Computed values

Within ωB97M-V//ωB97X-D3(BJ), the reaction of GaH₂F with H₂ to form GaH₃ and HF in the gas phase is found to have a quantum tunnelling correction factor at 100 °C from the Eckart model for the highest transition state of 1.9, a quantum tunnelling correction factor at 200 °C from the Eckart model for the highest transition state of 1.5, a quantum tunnelling correction factor at 300 °C from the Eckart model for the highest transition state of 1.3 and a quantum tunnelling correction factor at 400 °C from the Eckart model for the highest transition state of 1.2.

A helium interstitial in Pd (#225) (most stable site, He next to 6 Pd) was studied in DFT (r2SCAN) (remark: run without spin, though r2SCAN would give the crystal moments), where its He LVM energy (lowest of 3 modes, fixed host) equals 57 meV, its energy quantum of the second-highest of the three localised helium vibrations with the host held fixed equals 57 meV and its highest of the three localised-mode energies of helium (frozen host) equals 57 meV.